Simulation summary

K$_{3}$Ba$_{2}$RuO$_{6}$ [#12] / HSE06 / theoretical band gap: 2.95 eV